DFT results

According to LAK, cubic SrTiO3 [Pm-3m] (-4.5% biaxial strain in the (001) plane) has an energy relative to the unstrained cell of 70.47 meV/atom and a mean in-plane stress, positive in tension of -22.56 GPa.